Simulation summary

Na<sub>3</sub>Ce<sub>2</sub>VSe<sub>6</sub> [C2/m, No. 12] / r2SCAN+rVV10 / V/N 24.8 A^3/atom
YMn2CP [Cmcm] / DFT (r2SCAN) / V/N 14.0 A^3/atom
ScFe<sub>12</sub> [I4/mmm, No. 139] / DFT (r2SCAN) / V/N 12.8 A^3/atom
K<sub>2</sub>CaPbBr<sub>6</sub> [P2<sub>1</sub>/c, No. 14] / r2SCAN+rVV10 / V/N 33.6 A^3/atom
Mg<sub>3</sub>Ir<sub>5</sub>Si<sub>2</sub> [P4/mbm, No. 127] / DFT (r2SCAN) / V/N 15.0 A^3/atom
Cs<sub>2</sub>SrV<sub>2</sub>O<sub>7</sub> [C2/c, No. 15] / DFT (r2SCAN) / V/N 19.3 A^3/atom
ordered Ga<sub>0.75</sub>Al<sub>0.25</sub> [Imm2, No. 44] / DFT (r2SCAN) / V/N 17.3 A^3/atom
CrCoAs<sub>2</sub> [P-3m1, No. 164] / DFT (r2SCAN) / V/N 15.1 A^3/atom